At the HSE06 on r²SCAN geometries level, an O atom (bonded to 3 In and 1 Zn; 3.14 Å from the defect) at an O vacancy (charge 0; the missing O was bonded to 3 In; nearest metals In at 1.7 Å, In at 1.9 Å, In at 2.0 Å, In at 3.6 Å and Zn at 3.7 Å) in amorphous In-Ga-Zn oxide (In:Ga:Zn = 3:1:1) (remark: such values missed their lab check; a learned potential made the glass) shows a quadrupole coupling C_Q of ¹⁷O of 1.61 MHz.
According to HSE06 on r²SCAN geometries, an O atom (bonded to 4 In; to 3 In without the defect; 2.86 Å from the defect) at interstitial H (charge -1; as H on metal; nearest metals In at 1.8 Å, In at 2.3 Å, In at 2.4 Å, In at 3.6 Å and In at 3.7 Å) in amorphous indium-zinc oxide (5:1 In:Zn) (remark: such values missed their lab check; a learned potential made the glass; usually not the lowest form at this charge; includes a lasting rearrangement of the glass) has a quadrupole coupling C_Q of ¹⁷O of 2.59 MHz.
According to HSE06 on r²SCAN geometries, an O atom (bonded to 3 Ga; 2.76 Å from the defect) at an O vacancy (charge 0; the missing O was bonded to 2 Ga and 1 Zn; nearest metals Zn at 1.6 Å, Ga at 1.7 Å, Ga at 2.4 Å, Ga at 3.1 Å and Ga at 3.2 Å) in amorphous Ga-Zn oxide (Ga:Zn = 2:1) (remark: such values missed their lab check; a learned potential made the glass) has a quadrupole coupling C_Q of ¹⁷O of 6.80 MHz.
According to LAK on r²SCAN geometries, an O atom (bonded to 1 Ga and 2 Zn; 2.87 Å from the defect) at an O vacancy holding one H (charge -1; as H on metal; the missing O was bonded to 1 Ga and 3 Zn; nearest metals Ga at 1.8 Å, Zn at 2.6 Å, Zn at 2.6 Å, Zn at 2.7 Å and Ga at 2.8 Å) in amorphous Ga-Zn oxide (Ga:Zn = 1:1) (remark: such values missed their lab check; a learned potential made the glass; metals trap two of the electrons; includes a lasting rearrangement of the glass) has a quadrupole coupling C_Q of ¹⁷O of 4.97 MHz.
At the r²SCAN with semicore states level, an O atom (bonded to 1 In and 3 Ga at 1.91 to 2.18 Å) in non-crystalline In–Ga–Zn oxide with [In]:[Ga]:[Zn] = 2:3:1 (pristine structure from quench run 8) (remark: such values missed their lab check; a learned potential made the glass) shows a quadrupole coupling C_Q of ¹⁷O of -2.84 MHz.
According to HSE06 on r²SCAN geometries, an O atom (bonded to 3 In and 1 Ga; 2.71 Å from the defect) at an O vacancy holding one H (charge -1; as H on metal; the missing O was bonded to 2 In and 1 Ga; nearest metals Ga at 1.6 Å, In at 1.9 Å, In at 2.4 Å, In at 3.1 Å and Ga at 3.1 Å) in amorphous In-Ga oxide (In:Ga = 2:1) (remark: such values missed their lab check; a learned potential made the glass; metals trap two of the electrons, and in HSE06 such forms are almost never as stable as charge +1; the sign means little, as η is near 1) has a quadrupole coupling C_Q of ¹⁷O of -2.90 MHz.
According to HSE06 on r²SCAN geometries, an O atom (bonded to 3 Ga; 2.68 Å from the defect) at two interstitial H from a split H2 (charge 0; as one H on metal and a hydroxyl; the metals nearest to either H are Zn at 1.7 Å, Zn at 1.7 Å, Zn at 2.3 Å, Ga at 2.4 Å and Ga at 2.6 Å) in low-density non-crystalline InGaZnO4 (mass density 5.53 g/cm³) (remark: such values missed their lab check; a learned potential made the glass) has a quadrupole coupling C_Q of ¹⁷O of 4.47 MHz.
At the HSE06 on r²SCAN geometries level, an O atom (bonded to 1 In and 2 Ga; 3.05 Å from the defect) at interstitial H (charge +1; as a hydroxyl; nearest metals Ga at 2.3 Å, Ga at 2.5 Å, In at 2.5 Å, Ga at 2.6 Å and Ga at 3.0 Å) in amorphous indium-gallium oxide (1:5 In:Ga) (remark: such values missed their lab check; a learned potential made the glass) shows a quadrupole coupling C_Q of ¹⁷O of 4.26 MHz.
At the LAK on r²SCAN geometries level, an O atom (bonded to 2 In and 2 Zn; 3.34 Å from the defect) at an O vacancy (charge +2; the missing O was bonded to 1 In, 1 Ga and 2 Zn; nearest metals Zn at 1.9 Å, Zn at 2.2 Å, Ga at 2.4 Å, In at 2.6 Å and Zn at 3.1 Å) in non-crystalline In–Ga–Zn oxide with [In]:[Ga]:[Zn] = 5:1:6 (remark: such values missed their lab check; a learned potential made the glass; the sign means little, as η is near 1) shows a quadrupole coupling C_Q of ¹⁷O of 3.19 MHz.
According to LAK on r²SCAN geometries, an O atom (bonded to 3 In and 1 Ga; 3.95 Å from the defect) at interstitial H (charge +1; as a hydroxyl; nearest metals In at 2.7 Å, In at 2.7 Å, In at 2.8 Å, In at 2.9 Å and In at 3.0 Å) in amorphous In-Ga oxide (In:Ga = 3:1) (remark: such values missed their lab check; a learned potential made the glass; includes a lasting rearrangement of the glass) has a quadrupole coupling C_Q of ¹⁷O of -0.76 MHz.
At the HSE06 on r²SCAN geometries level, an O atom (bonded to 2 Ga and 1 Zn; 2.89 Å from the defect) at an O vacancy (charge 0; the missing O was bonded to 1 In and 2 Ga; nearest metals Ga at 1.5 Å, In at 1.9 Å, Ga at 2.2 Å, Ga at 3.4 Å and Ga at 3.5 Å) in non-crystalline In–Ga–Zn oxide with [In]:[Ga]:[Zn] = 3:2:1 (remark: such values missed their lab check; a learned potential made the glass) shows a quadrupole coupling C_Q of ¹⁷O of 5.56 MHz.
According to DFT-r2SCAN, an O atom (bonded to 3 Ga; 3.14 Å from the defect) at an O vacancy holding two H (charge +2; as one H on metal and a hydroxyl; the missing O was bonded to 2 In and 1 Ga; nearest metals Ga at 1.9 Å, In at 2.3 Å, In at 2.4 Å, In at 3.4 Å and Ga at 3.5 Å) in amorphous indium-gallium oxide (1:2 In:Ga) (remark: such values missed their lab check; a learned potential made the glass; includes a lasting rearrangement of the glass) has a quadrupole coupling C_Q of ¹⁷O of 5.44 MHz and a field-gradient asymmetry η of 0.15.
According to r²SCAN with semicore states, an O atom (bonded to 2 Ga and 1 Zn at 1.85 to 1.96 Å) in amorphous Ga-Zn oxide (Ga:Zn = 1:2) (defect-free, quenched sample 7) (remark: such values missed their lab check; a learned potential made the glass) has a quadrupole coupling C_Q of ¹⁷O of 5.26 MHz.
At the HSE06 on r²SCAN geometries level, an O atom (bonded to 3 In; 2.91 Å from the defect) at an O vacancy with one H 4.4 Å away (charge -1; as H on metal; the missing O was bonded to 2 In and 2 Zn; the metals nearest to the vacant site are In at 1.8 Å, In at 2.0 Å, Zn at 2.2 Å, Zn at 3.2 Å and In at 3.5 Å) in amorphous indium-zinc oxide (2:1 In:Zn) (remark: such values missed their lab check; a learned potential made the glass; the structure isn't a minimum in HSE06; it may ionize in a larger cell; metals trap two of the electrons, and in HSE06 such forms are almost never as stable as charge +1) shows a quadrupole coupling C_Q of ¹⁷O of 5.05 MHz.
At the HSE06 on r²SCAN geometries level, an O atom (bonded to 1 In, 1 Ga and 1 Zn; to 2 In, 1 Ga and 1 Zn without the defect; 3.67 Å from the defect) at an O vacancy (charge +2; the missing O was bonded to 3 In and 1 Zn; nearest metals Zn at 2.1 Å, In at 2.2 Å, In at 2.4 Å, In at 2.6 Å and In at 3.5 Å) in non-crystalline In–Ga–Zn oxide with [In]:[Ga]:[Zn] = 2:1:3 (remark: such values missed their lab check; a learned potential made the glass; includes a lasting rearrangement of the glass) shows a quadrupole coupling C_Q of ¹⁷O of 5.26 MHz.
At the DFT-r2SCAN level, an O atom (bonded to 1 In and 3 Zn; to 1 In and 4 Zn without the defect; 3.17 Å from the defect) at an O vacancy holding one H (charge -1; as H on metal; the missing O was bonded to 2 In and 1 Ga; nearest metals In at 2.0 Å, In at 2.1 Å, Ga at 2.1 Å, Zn at 2.7 Å and Zn at 3.2 Å) in amorphous In-Ga-Zn oxide (In:Ga:Zn = 2:1:1) (remark: such values missed their lab check; a learned potential made the glass; it may ionize in a larger cell; metals trap two of the electrons, and in HSE06 such forms are almost never as stable as charge +1) shows a quadrupole coupling C_Q of ¹⁷O of 1.61 MHz and a field-gradient asymmetry η of 0.32.
According to DFT-r2SCAN, an O atom (bonded to 3 Ga; 3.10 Å from the defect) at an O vacancy (charge +2; the missing O was bonded to 3 Ga; nearest metals Ga at 2.2 Å, Ga at 2.5 Å, Ga at 2.5 Å, Ga at 3.0 Å and Ga at 3.6 Å) in amorphous Ga2O3 (remark: such values missed their lab check; a learned potential made the glass) has a quadrupole coupling C_Q of ¹⁷O of 4.58 MHz and a field-gradient asymmetry η of 0.26.
According to HSE06 on r²SCAN geometries, an O atom (bonded to 3 Ga; 3.46 Å from the defect) at an O vacancy holding one H (charge -1; as H on metal; the missing O was bonded to 1 In and 2 Ga; nearest metals Ga at 2.0 Å, Ga at 2.2 Å, In at 2.3 Å, In at 2.8 Å and In at 3.5 Å) in amorphous indium-gallium oxide (1:1 In:Ga) (remark: such values missed their lab check; a learned potential made the glass; metals trap two of the electrons, and in HSE06 such forms are almost never as stable as charge +1; includes a lasting rearrangement of the glass) has a quadrupole coupling C_Q of ¹⁷O of 4.33 MHz.
At the DFT-r2SCAN level, an O atom (bonded to 1 In, 1 Ga and 2 Zn; 2.88 Å from the defect) at an O vacancy holding one H (charge -1; as H on metal; the missing O was bonded to 1 In, 1 Ga and 1 Zn; nearest metals Zn at 2.2 Å, Ga at 2.2 Å, In at 2.5 Å, Ga at 2.8 Å and Zn at 3.1 Å) in non-crystalline In–Ga–Zn oxide with [In]:[Ga]:[Zn] = 1:4:1 (remark: such values missed their lab check; a learned potential made the glass; it may ionize in a larger cell; metals trap two of the electrons, and in HSE06 such forms are almost never as stable as charge +1) shows a quadrupole coupling C_Q of ¹⁷O of 2.03 MHz and a field-gradient asymmetry η of 0.72.
At the r²SCAN with semicore states level, an O atom (bonded to 4 Zn at 1.87 to 2.02 Å) (the lower in coupling of 2 such) in amorphous gallium-zinc oxide (1:5 Ga:Zn) (pristine structure from quench run 6) (remark: such values missed their lab check; a learned potential made the glass; the sign means little, as η is near 1) shows a quadrupole coupling C_Q of ¹⁷O of 2.35 MHz.